Calculated properties

Li2PbO2 (C2/c) by PBE => electron band mass 0.61 m0
K5Cl4I (R-3m), at 2 GPa by PBEsol => wavenumber of the lowest-lying optical phonon at the Brillouin zone centre (negative if imaginary) 46.27 cm-1, average electronic part of the relative permittivity 2.658, static refractive index n(0) averaged over directions 1.630, birefringence (n_e − n_o) -0.017